Computed values

[optB88-vdW] Pt3Ge2 (platinum germanide) in P-3m1 (remark: doubtful: the cells may differ in a second way, such as a distortion that only some of them made, so their differences needn't come from the stated change): density of electronic states g(E) within roughly 0.2 eV on either side of the Fermi level = 0.469 states/eV per atom
[r2SCAN meta-GGA] LuCoH6 (lutetium cobalt hydride) in R-3m, (0001) biaxial strain, ε = +2.25% (remark: without LO-TO splitting): ω_max(Γ) = 2060 cm⁻¹
[r2SCAN meta-GGA] Sr3Lu4O9 (strontium lutetium oxide) in R3: hole effective mass (harmonic mean over directions) = 1.310 m_0
[DFT (PBEsol)] In5As3SO2 in Pmm2, uniaxially strained by -0.8% along [100]: softest optical mode frequency at q = 0 (negative if unstable) = -30.53 cm⁻¹
[GW (G0W0@r2SCAN)] B2NP in P-4m2: computed energy gap = 2.3 eV
[LAK] TaAu4 in I4/m: density of electronic states g(E) within roughly 0.4 eV on either side of the Fermi level = 0.633 states/eV per atom
[r2SCAN+rVV10] NiGa2S4 (nickel gallium sulfide) in C2/m, uniaxially strained by -1.5% along [010]: total magnetic moment per atom = 0.0 μ_B/atom
[r2SCAN meta-GGA] MgZn2O3 (magnesium zinc oxide) in I-4m2: atomic volume = 12 A^3/atom